Ge3Si (P21/m, no. 11) (under biaxial strain of -2% in the (001) plane) was studied in Tersoff (force field) (remark: without LO-TO splitting), where its highest zone-center phonon frequency equals 516 cm-1.
HfNb3Pt4Si4 (Pm) was studied in PET-OMat-S (machine-learned potential) (remark: without LO-TO splitting), where its highest zone-center phonon frequency equals 399 cm-1.
Nb3CrAl2B2 (P3m1, no. 156) was studied in DFT (r2SCAN) (remark: without LO-TO splitting), where its highest zone-center phonon frequency equals 667 cm-1.
Within PET-MAD-S 1.6 (machine-learned potential), HgCd3S3Te (R3m) (remark: without LO-TO splitting) is found to have a highest zone-center phonon frequency of 288 cm-1.
Ni3PtCu3 (R3m, no. 160) was studied in SevenNet-l3i5 (machine-learned potential) (remark: without LO-TO splitting), where its highest zone-center phonon frequency equals 272 cm-1.
Pb3Be4S3Te4 (R3m, no. 160) was studied in PET-OMat-S (machine-learned potential) (remark: without LO-TO splitting), where its highest zone-center phonon frequency equals 543 cm-1.
Within PET-OMat-S (machine-learned potential), Mg4Pt2PdZn (R-3m, no. 166) (remark: without LO-TO splitting) is found to have a highest zone-center phonon frequency of 286 cm-1.
Pb3Ge12Si (R3m, no. 160) was studied in PET-MAD-S 1.6 (machine-learned potential) (remark: without LO-TO splitting), where its highest zone-center phonon frequency equals 375 cm-1.
HfFe2Ge (Fm-3m) was studied in DFT-PBEsol (remark: without LO-TO splitting), where its highest zone-center phonon frequency equals 277 cm-1.
Within PET-OMAD-S (machine-learned potential), InAlPSb (Pmmm, no. 47) (remark: without LO-TO splitting) is found to have a highest zone-center phonon frequency of 189 cm-1.
Within N12, KIn3P2Te2 (P-4m2, no. 115) (remark: without LO-TO splitting) is found to have a highest zone-center phonon frequency of 308 cm-1.
PdAuCu2In8 (I4/mmm, no. 139) was studied in PET-OMat-S (machine-learned potential) (remark: without LO-TO splitting), where its highest zone-center phonon frequency equals 160 cm-1.
Within PET-OMat-S (machine-learned potential), PdHg6 (R-3m, no. 166) (remark: without LO-TO splitting) is found to have a highest zone-center phonon frequency of 127 cm-1.
Within PET-OMat-S (machine-learned potential), HfZrV2O8 (P422, no. 89) (remark: without LO-TO splitting) is found to have a highest zone-center phonon frequency of 727 cm-1.
MgCdSeTe (R3m, no. 160) ((10-10) in-plane biaxial strain of +2%, no out-of-plane cell relaxation) was studied in DFT-PBEsol (remark: without LO-TO splitting), where its highest zone-center phonon frequency equals 229 cm-1.
Within SevenNet-0 (machine-learned potential), Co4PtFe (Pmm2, no. 25) (remark: without LO-TO splitting) is found to have a highest zone-center phonon frequency of 247 cm-1.
Cd2As2O7 (P-1) was studied in MACE-MPA-0 (machine-learned potential) (remark: without LO-TO splitting), where its highest zone-center phonon frequency equals 868 cm-1.
Within MACE-MPA-0 (machine-learned potential), HfAlCN (P3m1) (remark: without LO-TO splitting) is found to have a highest zone-center phonon frequency of 600 cm-1.
Within r²SCAN+D3(BJ), C14H10N2 (P21/c) (at 2 GPa) (remark: doubtful: the cell may not be fully relaxed; without LO-TO splitting) is found to have a highest zone-center phonon frequency of 3570 cm-1.
Within PET-MAD-S 1.6 (machine-learned potential), Y2CS (R-3m, no. 166) (remark: without LO-TO splitting) is found to have a highest zone-center phonon frequency of 477 cm-1.
Within MACE-MPA-0 (machine-learned potential), Pd2AuCoSn4 (P-3m1) (remark: without LO-TO splitting) is found to have a highest zone-center phonon frequency of 192 cm-1.
HfZr2Pt4Ge4 (Immm, no. 71) was studied in DFT-PBEsol (remark: without LO-TO splitting), where its highest zone-center phonon frequency equals 293 cm-1.
RbUO3Cl (P21/m, no. 11) (under uniaxial strain of +1% in the [100] direction) was studied in DFT-PBEsol (remark: without LO-TO splitting), where its highest zone-center phonon frequency equals 818 cm-1.
Ca2Co3Au (R-3m, no. 166) was studied in DFT-PBEsol (remark: without LO-TO splitting), where its highest zone-center phonon frequency equals 242 cm-1.